Computed values

Compound, Symmetry, Functional, Formation energy [eV per atom]
MgPb₃S₄, #166, r2SCAN meta-GGA, -0.89
La₂GeMoO₈, #82, HSE06 hybrid DFT, -2.71